ZnBiI in No. 63 was studied in LDA, where its lowest zone-center optical phonon frequency (negative if imaginary) equals 12.38 cm^-1.